Simulation summary

crystalline Mo3HfC4 on amorphous ZrO2 with 7 O/nm² between them / r2SCAN meta-GGA (remark: a learned potential made the glass) / work function of the parted electrode: 5.394 eV